Simulation summary

At the ωB97M-V/SMD//B3LYP-D4 level, the second transition state in the aqueous oxidation of the Al-Sb bond of AlCl2(H2O)-SbH2 (a cluster model of AlSb) by H2O2 (3 further explicit waters, etchant at 1 mol/L, multistep oxidation; at this point: Sb-O forms, Al-Sb breaks, O-O breaks and H transfer) shows a WBI(Al–Sb_leaving) of 0.71, an IAO partial charge of the central Al of 0.96 e and an IAO charge on the leaving Sb of -0.04 e.